SiH2 on bare CoSi2(111) terminated by a Si-Co-Si trilayer, associative (non-dissociative) adsorption at 0.91 nm⁻² / rev-vdW-DF2 / min. d(Si–Co), adsorbate Si to surface Co: 2.27 Å